Relaxed structures from a DFT study of the asymmetric 48.9° grain boundary (1 -4 0)/(-10 -2 7) (Σ51) in L12 Al3Li

They can include metastable forms and reference structures, such as a clean host or a free molecule. Learned potentials proposed many of the starting structures, and made any amorphous part.

A form of the boundary (276 Al and 92 Li atoms), relaxed in r2SCAN:
368
Lattice="12.0028 0 0.0048 0 16.4963 -0.0046 1.179 -1.1908 30.7047" pbc="T T T"
Al 6.001 0 0
Al 0 8.248 0
Al 4.015 8.256 0.004
Al 1.985 16.487 0.006
Li 3.978 1.931 0.486
Li 8.024 1.944 0.475
Li 12.008 1.943 0.488
Al 2.001 10.185 0.489
Al 5.998 10.186 0.472
Al 9.984 10.18 0.471
Al 2.001 3.879 0.978
Al 6 3.868 0.952
Al 10.015 3.88 0.972
Al 4.001 12.12 0.963
Al 7.996 12.122 0.961
Al 11.991 12.116 0.959
Li 12.012 5.817 1.45
Al 6.004 14.071 1.448
Li 3.996 5.831 1.466
Li 8.011 5.82 1.458
Al 1.992 14.07 1.473
Al 9.986 14.081 1.458
Al 10.001 7.751 1.924
Al 3.998 16.005 1.94
Al 8.001 16.024 1.928
Al 2.014 7.775 1.951
Al 5.996 7.766 1.954
Al 11.983 16.01 1.96
Al 5.997 1.443 2.403
Li 7.97 9.686 2.422
Li 11.986 9.676 2.395
Al 1.972 1.448 2.472
Al 10.02 1.469 2.479
Li 4.02 9.705 2.452
Al 3.98 3.378 2.916
Al 8.015 3.382 2.892
Al 12.022 3.392 2.918
Al 2.018 11.609 2.889
Al 6.004 11.618 2.907
Al 9.961 11.628 2.897
Al 5.991 5.316 3.342
Li 11.977 13.54 3.314
Al 2.014 5.34 3.399
Al 10.028 5.323 3.392
Li 4.021 13.564 3.361
Li 7.983 13.576 3.36
Al 3.95 7.306 3.933
Al 8.024 7.277 3.893
Al 12.026 7.274 3.857
Al 1.996 15.505 3.895
Al 6.022 15.529 3.871
Al 9.921 15.54 3.915
Al 9.943 9.211 4.347
Li 3.916 0.939 4.366
Li 8.032 0.998 4.399
Al 2.045 9.242 4.399
Al 5.987 9.247 4.441
Li 11.994 1.008 4.47
Al 12.003 11.124 4.75
Al 5.991 2.878 4.765
Al 2.01 2.92 4.931
Al 10.035 2.947 4.922
Al 7.996 11.107 4.89
Al 4.002 11.17 4.922
Li 8.028 4.864 5.211
Li 12.095 4.866 5.242
Li 3.924 4.896 5.312
Al 2.033 13.118 5.256
Al 6.052 13.126 5.27
Al 9.913 13.087 5.291
Al 5.985 6.774 5.602
Al 11.921 14.958 5.594
Al 10.077 6.775 5.742
Al 4.023 14.936 5.812
Al 1.997 6.868 5.941
Al 7.977 15.099 5.885
Al 5.874 0.548 6.144
Al 11.962 8.78 6.159
Li 7.919 8.577 6.548
Li 1.918 0.3 6.633
Al 4.038 2.544 6.748
Li 4.11 8.739 6.734
Al 10.052 10.681 6.737
Li 10.101 0.578 6.819
Al 8.021 2.607 6.801
Al 2.024 10.824 6.802
Al 5.983 10.861 6.892
Al 12.01 2.677 6.971
Al 6.015 4.372 6.981
Al 11.997 12.631 7.034
Li 8.01 12.708 7.348
Al 1.908 4.535 7.425
Al 11.105 5.258 7.693
Al 5.224 13.482 7.765
Al 2.475 13.737 7.978
Li 8.292 5.38 8.128
Al 7.486 0.251 8.157
Al 5.921 6.959 8.164
Al 12.102 15.121 8.167
Al 1.46 8.541 8.274
Li 4.553 -0.073 8.526
Al 3.268 6.618 8.636
Li 10.554 8.156 8.635
Al 2.323 2.078 8.68
Al 8.423 10.23 8.742
Li 9.377 14.862 8.671
Al 9.944 3.123 8.826
Al 3.92 11.401 8.798
Al 5.877 9.528 9.316
Li 11.874 1.221 9.363
Al 5.205 4.686 9.403
Al 7.232 2.789 9.485
Li 1.224 11.077 9.527
Al 11.174 12.924 9.482
Al 0.687 6.215 9.573
Al 6.748 14.469 9.604
Al 7.953 7.689 9.799
Al 2.018 15.958 9.802
Al 8.594 12.519 10.128
Al 9.264 0.821 10.162
Li 2.591 4.321 10.154
Al 3.286 9.088 10.197
Al 9.995 5.693 10.253
Li 3.986 13.969 10.31
Al 4.547 2.298 10.458
Al 10.557 10.521 10.546
Al 11.294 15.408 10.725
Al 11.928 3.756 10.803
Li 5.25 7.162 10.758
Al 5.917 11.999 10.75
Li 6.579 0.417 10.896
Al 0.58 8.656 10.916
Al 7.293 5.216 11.075
Al 1.294 13.489 11.126
Al 1.905 1.86 11.34
Li 7.889 10.074 11.369
Al 2.608 6.713 11.505
Al 8.625 14.938 11.534
Li 9.247 3.272 11.566
Al 3.254 11.536 11.582
Al 3.94 -0.089 11.739
Al 9.945 8.11 11.748
Al 4.599 4.729 12.026
Al 11.258 1.35 12.138
Al 5.247 9.609 12.138
Li 10.586 12.992 12.083
Li 11.942 6.206 12.265
Al 5.937 14.457 12.251
Al 6.595 2.804 12.407
Al 0.601 11.057 12.421
Al 7.28 7.637 12.56
Li 1.287 15.912 12.594
Al 1.908 4.266 12.806
Al 7.91 12.51 12.788
Al 8.589 0.863 12.899
Li 2.584 9.119 12.931
Al 9.275 5.701 13.045
Al 3.279 13.961 13.07
Li 3.919 2.313 13.243
Al 9.93 10.554 13.249
Al 4.599 7.18 13.447
Al 10.603 15.422 13.462
Al 11.252 3.771 13.552
Li 5.266 12.032 13.557
Al 5.93 0.376 13.705
Al 11.933 8.626 13.716
Li 6.616 5.233 13.883
Al 0.619 13.476 13.881
Al 1.245 1.834 14.079
Al 7.26 10.076 14.065
Al 1.927 6.689 14.237
Li 7.917 14.923 14.241
Al 8.595 3.287 14.361
Al 2.609 11.537 14.374
Al 3.266 -0.114 14.513
Li 9.263 8.121 14.512
Al 3.925 4.748 14.725
Al 9.923 12.98 14.73
Li 10.591 1.35 14.882
Al 4.598 9.6 14.884
Al 11.26 6.193 15.011
Al 5.259 14.445 15.034
Al 5.941 2.802 15.152
Li 11.951 11.044 15.177
Al 0.596 15.897 15.347
Al 6.597 7.648 15.352
Li 1.243 4.253 15.527
Al 7.253 12.495 15.552
Al 7.935 0.852 15.67
Al 1.934 9.104 15.693
Al 8.596 5.697 15.82
Li 2.603 13.947 15.822
Al 3.271 2.317 15.974
Al 9.269 10.549 15.979
Li 3.931 7.176 16.191
Al 9.929 15.411 16.191
Al 10.585 3.76 16.33
Al 4.599 12.01 16.343
Li 5.277 0.374 16.463
Al 11.267 8.608 16.467
Al 5.934 5.221 16.639
Al 11.949 13.463 16.625
Al 12.575 1.821 16.823
Li 6.578 10.064 16.821
Al 1.261 6.671 16.988
Al 7.264 14.921 16.999
Li 7.928 3.265 17.147
Al 2.591 -0.125 17.242
Al 1.942 11.526 17.152
Al 8.596 8.117 17.257
Al 3.264 4.743 17.455
Li 9.275 12.984 17.46
Al 9.915 1.336 17.634
Al 3.919 9.596 17.659
Li 10.61 6.178 17.773
Al 4.606 14.434 17.805
Al 5.284 2.787 17.915
Al 11.287 11.031 17.898
Li 11.908 -0.615 18.11
Al 5.914 7.66 18.144
Al 12.593 4.24 18.283
Al 6.599 12.493 18.297
Li 1.252 9.091 18.439
Al 7.257 0.84 18.453
Li 2.608 2.305 18.621
Al 7.947 5.688 18.566
Al 1.936 13.947 18.566
Al 8.595 10.568 18.678
Al 3.249 7.187 18.956
Al 9.254 15.386 18.965
Al 9.94 3.76 19.122
Li 3.948 12.025 19.138
Al 4.569 0.359 19.17
Al 10.586 8.584 19.199
Li 5.305 5.223 19.335
Al 11.289 13.437 19.364
Al 11.9 1.808 19.578
Al 5.901 10.081 19.628
Al 12.614 6.641 19.788
Li 6.615 14.88 19.808
Li 7.945 8.135 19.946
Al 1.266 11.541 19.901
Al 1.901 -0.111 19.979
Al 7.277 3.298 19.954
Al 2.637 4.776 20.158
Al 8.647 12.999 20.246
Li 9.208 1.328 20.394
Al 9.908 6.209 20.507
Al 3.199 9.604 20.451
Li 10.604 10.976 20.55
Al 3.93 14.476 20.542
Al 4.6 2.778 20.576
Al 11.176 -0.661 20.902
Al 5.241 7.608 20.905
Al 6.446 0.828 21.1
Al 12.507 9.082 21.131
Al 2.02 2.373 21.222
Li 11.97 4.22 21.177
Al 5.962 12.508 21.219
Al 7.989 10.611 21.301
Li 1.32 14.076 21.341
Al 7.317 5.769 21.388
Al 9.274 3.895 21.906
Al 3.25 12.174 21.878
Li 3.817 0.435 22.033
Al 4.771 5.067 21.962
Al 10.871 13.219 22.024
Li 2.641 7.141 22.069
Al 9.926 8.679 22.068
Li 8.641 15.37 22.178
Al 11.734 6.756 22.43
Al 1.092 0.176 22.537
Al 7.273 8.338 22.54
Al 5.709 15.046 22.547
Li 4.903 9.917 22.576
Al 10.719 1.56 22.726
Al 7.97 1.815 22.939
Al 2.089 10.039 23.01
Al 11.286 10.762 23.279
Li 5.184 2.589 23.356
Al 1.197 2.666 23.67
Al 7.179 10.925 23.723
Al 1.185 12.62 23.733
Al 7.211 4.436 23.812
Al 11.17 4.473 23.902
Al 5.173 12.69 23.903
Li 3.093 14.719 23.885
Al 3.142 4.616 23.967
Li 9.084 6.558 23.97
Al 9.156 12.753 23.956
Li 11.276 14.997 24.071
Li 5.275 6.72 24.156
Al 1.232 6.517 24.545
Al 7.321 14.749 24.56
Al 5.217 0.198 24.819
Al 11.197 8.429 24.763
Al 9.171 0.361 24.892
Al 3.117 8.522 24.962
Al 1.273 0.339 25.11
Al 7.209 8.523 25.102
Al 3.281 2.21 25.413
Al 7.142 2.171 25.433
Al 11.162 2.179 25.448
Li 9.27 10.401 25.392
Li 1.099 10.431 25.462
Li 5.166 10.433 25.493
Al 9.192 4.127 25.782
Al 5.198 4.19 25.814
Al 3.159 12.35 25.782
Al 11.184 12.377 25.773
Al 7.203 12.419 25.939
Al 1.191 4.172 25.954
Li 1.2 14.288 26.234
Al 7.207 6.05 26.263
Al 11.149 6.055 26.305
Li 5.162 14.299 26.305
Li 9.278 14.358 26.338
Al 3.252 6.086 26.357
Al 3.273 -0.243 26.789
Al 7.172 -0.232 26.833
Al 11.198 -0.208 26.809
Al 1.169 8.023 26.847
Al 5.17 8.02 26.811
Al 9.244 7.991 26.771
Li 5.211 1.721 27.344
Li 9.173 1.733 27.343
Al 3.166 9.974 27.312
Al 11.18 9.956 27.305
Li 1.217 1.757 27.39
Al 7.203 9.981 27.362
Al 3.233 3.669 27.807
Al 7.19 3.678 27.797
Al 11.176 3.688 27.815
Al 1.173 11.905 27.786
Al 5.179 11.914 27.812
Al 9.215 11.918 27.788
Al 3.174 13.828 28.225
Al 11.222 13.849 28.232
Li 1.208 5.621 28.309
Li 5.224 5.611 28.282
Li 9.174 5.592 28.252
Al 7.197 13.854 28.301
Al 1.211 -0.713 28.744
Al 7.199 7.531 28.75
Al 5.193 -0.727 28.776
Al 9.196 -0.708 28.764
Al 3.193 7.546 28.78
Al 11.18 7.522 28.753
Al 3.208 1.216 29.246
Al 11.202 1.227 29.231
Li 5.183 9.477 29.246
Li 9.198 9.466 29.238
Al 7.19 1.226 29.256
Li 1.182 9.48 29.254
Al 1.203 3.181 29.745
Al 5.199 3.175 29.743
Al 9.193 3.177 29.741
Al 3.179 11.417 29.732
Al 11.194 11.418 29.726
Al 7.194 11.429 29.752
Al 3.21 5.117 30.233
Al 7.196 5.111 30.232
Al 11.193 5.112 30.215
Li 1.186 13.354 30.216
Li 5.17 13.353 30.229
Li 9.216 13.365 30.218
Al 11.209 -1.19 30.698
Al 9.179 7.041 30.7

A form of the boundary (276 Al and 92 Li atoms), relaxed in r2SCAN:
368
Lattice="12.0028 0 -0.0121 0 16.4963 0.002 1.0171 -1.1175 30.6482" pbc="T T T"
Al 6.001 0 0
Al 9.986 0.007 0.005
Al 0 8.248 0
Al 7.989 8.242 0.004
Al 3.983 8.258 -0.003
Li 3.977 1.938 0.472
Li 8.015 1.942 0.482
Li 12.002 1.942 0.489
Al 2.006 10.178 0.48
Al 6.009 10.184 0.474
Al 9.996 10.181 0.484
Al 5.992 3.874 0.949
Al 1.991 3.88 0.965
Al 10.009 3.877 0.971
Al 4.007 12.115 0.955
Al 8.003 12.12 0.973
Al 12.003 12.117 0.958
Li 12.005 5.815 1.441
Al 6.013 14.069 1.449
Li 3.987 5.834 1.458
Li 8 5.829 1.457
Al 2 14.073 1.453
Al 9.999 14.081 1.464
Al 2.016 7.769 1.936
Al 9.997 7.761 1.939
Al 4.007 16.012 1.925
Al 8.014 16.022 1.943
Al 5.993 7.773 1.95
Al 11.991 16.014 1.961
Al 5.991 1.445 2.403
Li 4.024 9.71 2.45
Li 7.986 9.692 2.441
Li 11.984 9.68 2.404
Al 1.974 1.462 2.457
Al 10.014 1.467 2.473
Al 3.972 3.389 2.901
Al 7.996 3.382 2.888
Al 12.012 3.386 2.915
Al 2.012 11.604 2.883
Al 6.026 11.608 2.913
Al 9.975 11.653 2.932
Al 5.986 5.32 3.339
Li 12.001 13.544 3.307
Li 4.035 13.556 3.319
Al 2.004 5.34 3.392
Al 10.013 5.323 3.373
Li 8.011 13.592 3.366
Al 12.021 7.247 3.822
Al 3.946 7.307 3.927
Al 8.021 7.277 3.897
Al 2.03 15.534 3.852
Al 6.024 15.529 3.866
Al 9.928 15.55 3.963
Li 3.931 0.971 4.338
Li 8.022 1.01 4.402
Al 9.945 9.229 4.398
Al 2.064 9.255 4.374
Al 6.002 9.257 4.447
Li 11.985 1.02 4.47
Al 5.971 2.894 4.763
Al 11.979 11.133 4.774
Al 1.993 2.913 4.939
Al 10.015 2.917 4.921
Al 8.024 11.126 4.944
Al 4.013 11.18 4.915
Li 12.065 4.839 5.235
Li 8.021 4.852 5.208
Al 2.062 13.126 5.185
Al 6.065 13.119 5.226
Li 3.905 4.893 5.309
Al 9.924 13.118 5.356
Al 12.019 15.034 5.544
Al 5.982 6.777 5.602
Al 10.072 6.772 5.727
Al 4.078 14.933 5.762
Al 1.99 6.864 5.922
Al 7.978 15.142 5.937
Al 5.85 0.568 6.138
Al 11.983 8.745 6.082
Li 7.943 8.557 6.53
Li 2.01 0.307 6.606
Li 4.063 8.755 6.708
Al 10.002 0.614 6.831
Al 4.012 2.549 6.768
Al 7.993 2.627 6.795
Al 1.973 10.837 6.769
Al 6.006 10.837 6.906
Al 11.954 2.622 6.965
Al 5.983 4.378 6.996
Li 10.254 10.77 7.038
Al 12.056 12.791 6.958
Al 7.937 12.78 7.339
Al 1.839 4.548 7.421
Al 11.041 5.214 7.671
Al 5.155 13.418 7.718
Li 2.349 13.813 7.987
Li 8.249 5.464 8.073
Al 11.883 15.384 8.095
Al 7.439 0.338 8.174
Al 5.837 6.978 8.158
Al 1.355 8.562 8.263
Li 4.465 -0.055 8.514
Al 3.176 6.65 8.626
Li 10.442 8.11 8.624
Al 2.226 2.112 8.656
Al 8.218 10.274 8.679
Li 9.279 14.942 8.65
Al 9.832 3.15 8.826
Al 3.857 11.376 8.757
Al 5.755 9.529 9.344
Li 11.745 1.313 9.399
Al 5.077 4.717 9.383
Al 11.148 13.027 9.39
Al 7.123 2.845 9.48
Li 1.139 11.12 9.483
Al 6.666 14.5 9.537
Al 0.588 6.238 9.555
Al 7.842 7.704 9.803
Al 1.853 16.021 9.794
Al 8.529 12.573 10.048
Li 2.486 4.347 10.147
Al 9.167 0.88 10.207
Al 9.894 5.715 10.236
Al 3.175 9.111 10.189
Li 3.902 14.003 10.264
Al 4.449 2.33 10.446
Al 10.442 10.569 10.401
Al 5.848 12.031 10.713
Al 11.182 15.468 10.717
Al 11.821 3.793 10.799
Li 5.133 7.186 10.753
Li 6.476 0.448 10.884
Al 0.463 8.696 10.882
Al 7.177 5.253 11.058
Al 1.198 13.55 11.096
Al 1.802 1.886 11.315
Li 7.787 10.119 11.337
Al 2.495 6.743 11.493
Al 3.156 11.579 11.53
Al 8.515 14.977 11.501
Li 9.138 3.326 11.573
Al 3.835 -0.056 11.709
Al 9.841 8.168 11.703
Al 4.492 4.764 12.012
Li 10.491 13.032 12.006
Al 5.141 9.641 12.118
Al 11.148 1.402 12.151
Li 11.83 6.247 12.244
Al 5.835 14.498 12.215
Al 6.492 2.843 12.39
Al 0.493 11.102 12.357
Al 7.17 7.673 12.549
Li 1.175 15.959 12.576
Al 1.803 4.311 12.797
Al 7.81 12.553 12.755
Al 8.477 0.907 12.899
Li 2.479 9.164 12.903
Al 9.167 5.751 13.02
Al 3.178 14.003 13.033
Li 3.814 2.353 13.223
Al 9.83 10.604 13.182
Al 4.489 7.215 13.436
Al 10.495 15.464 13.435
Al 11.148 3.815 13.548
Li 5.163 12.069 13.515
Al 5.826 0.421 13.684
Al 11.828 8.669 13.675
Al 0.511 13.517 13.836
Li 6.51 5.269 13.866
Al 7.161 10.115 14.03
Al 1.144 1.875 14.06
Al 1.819 6.727 14.221
Li 7.817 14.969 14.213
Al 2.501 11.579 14.328
Al 8.487 3.328 14.353
Al 3.163 -0.073 14.483
Li 9.163 8.17 14.473
Al 3.816 4.788 14.715
Al 9.825 13.029 14.689
Li 10.485 1.393 14.881
Al 4.493 9.64 14.854
Al 11.157 6.233 14.992
Al 5.164 14.483 14.99
Al 5.832 2.845 15.145
Li 11.845 11.089 15.125
Al 12.496 -0.557 15.313
Al 6.495 7.691 15.325
Li 1.144 4.293 15.524
Al 7.158 12.538 15.504
Al 7.825 0.9 15.659
Al 1.832 9.149 15.657
Al 8.496 5.743 15.796
Li 2.504 13.99 15.769
Al 9.173 10.595 15.935
Al 3.164 2.354 15.96
Li 3.826 7.212 16.177
Al 9.826 15.456 16.166
Al 10.488 3.803 16.321
Al 4.502 12.055 16.296
Li 5.172 0.413 16.436
Al 11.171 8.655 16.429
Al 5.828 5.268 16.619
Al 11.845 13.507 16.59
Al 12.478 1.866 16.813
Li 6.479 10.114 16.783
Al 1.161 6.713 16.974
Al 7.163 14.961 16.965
Li 7.826 3.314 17.134
Al 1.841 11.568 17.101
Al 2.495 -0.082 17.214
Al 8.5 8.168 17.214
Li 9.175 13.029 17.426
Al 3.159 4.779 17.467
Al 9.811 1.38 17.616
Al 3.822 9.632 17.629
Li 10.51 6.218 17.747
Al 4.512 14.476 17.75
Al 5.179 2.829 17.894
Al 11.186 11.071 17.852
Li 11.814 -0.576 18.074
Al 5.819 7.709 18.1
Al 12.496 4.281 18.292
Al 6.497 12.54 18.259
Al 7.154 0.885 18.435
Li 1.159 9.136 18.406
Al 7.848 5.741 18.532
Al 1.841 13.981 18.498
Li 2.499 2.35 18.643
Al 8.497 10.618 18.637
Al 3.148 7.214 18.946
Al 9.154 15.438 18.94
Al 4.474 0.406 19.148
Al 9.833 3.803 19.119
Li 3.851 12.057 19.076
Al 10.494 8.64 19.156
Li 5.202 5.264 19.312
Al 11.187 13.497 19.335
Al 11.791 1.832 19.553
Al 5.812 10.13 19.591
Al 12.526 6.686 19.767
Li 6.513 14.934 19.766
Al 1.807 -0.086 19.932
Al 7.141 3.351 19.936
Li 7.856 8.197 19.897
Al 1.168 11.589 19.85
Al 2.547 4.813 20.249
Al 8.54 13.053 20.203
Li 9.087 1.379 20.385
Al 3.095 9.668 20.413
Al 3.822 14.502 20.443
Al 9.814 6.271 20.461
Li 10.503 11.035 20.503
Al 4.46 2.809 20.601
Al 5.147 7.679 20.846
Al 11.136 -0.639 20.855
Al 6.323 0.882 21.113
Al 12.401 9.145 21.094
Li 11.85 4.262 21.166
Al 5.866 12.537 21.17
Li 1.244 14.07 21.25
Al 1.841 2.356 21.259
Al 7.234 5.854 21.305
Al 7.912 10.666 21.267
Al 3.157 12.232 21.824
Al 9.132 4.006 21.892
Li 3.71 0.44 21.999
Al 4.771 5.109 21.97
Li 2.547 7.272 22.025
Al 9.813 8.733 22.024
Al 10.763 13.271 21.994
Li 8.524 15.437 22.135
Al 11.634 6.821 22.387
Al 7.152 8.404 22.491
Al 5.55 15.045 22.475
Al 1.106 -0.001 22.554
Li 4.74 9.919 22.577
Li 10.64 1.57 22.662
Al 7.834 1.964 22.932
Al 1.948 10.168 22.978
Al 11.151 10.835 23.228
Al 5.052 2.603 23.311
Li 2.735 4.613 23.611
Al 0.933 2.592 23.691
Al 6.983 4.546 23.744
Al 7.006 11.005 23.653
Al 1.035 12.76 23.685
Al 2.987 14.768 23.819
Al 11.016 4.545 23.88
Li 8.926 6.628 23.941
Al 4.996 12.755 23.854
Al 8.977 12.834 23.882
Li 10.979 15.076 24.043
Li 5.046 6.825 24.12
Al 7.139 14.815 24.512
Al 1.006 6.637 24.567
Al 5.011 0.24 24.712
Al 10.999 8.518 24.727
Al 8.911 0.449 24.888
Al 2.917 8.611 24.923
Al 7.007 8.606 25.047
Al 0.97 0.349 25.105
Al 3.065 2.264 25.293
Li 9.084 10.489 25.34
Al 6.924 2.264 25.423
Li 0.924 10.543 25.415
Li 4.968 10.531 25.441
Al 10.927 2.257 25.465
Al 8.976 4.202 25.734
Al 4.965 4.257 25.705
Al 2.974 12.465 25.729
Al 10.996 12.469 25.71
Al 1.01 4.25 25.876
Al 7.018 12.489 25.886
Al 6.987 6.125 26.202
Li 1.004 14.362 26.179
Li 4.967 14.373 26.247
Al 10.925 6.128 26.275
Al 3.044 6.154 26.251
Li 9.058 14.412 26.311
Al 3.061 -0.167 26.687
Al 9.043 8.076 26.722
Al 10.959 -0.152 26.797
Al 6.965 -0.147 26.783
Al 0.968 8.136 26.828
Al 4.968 8.105 26.752
Li 0.988 1.838 27.342
Li 4.978 1.79 27.283
Li 8.954 1.827 27.331
Al 10.985 10.042 27.257
Al 2.976 10.06 27.276
Al 7.004 10.063 27.31
Al 3.014 3.729 27.717
Al 6.963 3.775 27.736
Al 0.977 11.997 27.734
Al 9.017 11.994 27.748
Al 10.977 3.779 27.766
Al 4.993 12 27.762
Li 1.005 5.702 28.245
Li 5.003 5.691 28.209
Li 8.965 5.673 28.2
Al 2.975 13.916 28.177
Al 6.998 13.938 28.246
Al 11.015 13.921 28.192
Al 0.998 -0.631 28.688
Al 4.975 -0.639 28.707
Al 8.982 -0.63 28.725
Al 2.992 7.622 28.71
Al 6.996 7.61 28.699
Al 10.973 7.614 28.713
Al 2.99 1.301 29.185
Al 6.976 1.314 29.201
Al 10.989 1.309 29.196
Li 9.002 9.548 29.191
Li 0.984 9.568 29.208
Li 4.989 9.553 29.193
Al 0.986 3.266 29.691
Al 4.986 3.262 29.676
Al 8.982 3.268 29.694
Al 2.98 11.505 29.678
Al 6.997 11.508 29.7
Al 10.998 11.502 29.684
Li 12.99 13.441 30.148
Al 2.993 5.202 30.165
Al 6.98 5.199 30.175
Al 10.983 5.204 30.169
Li 4.974 13.441 30.167
Li 9.012 13.444 30.177
Al 3.004 15.375 30.644
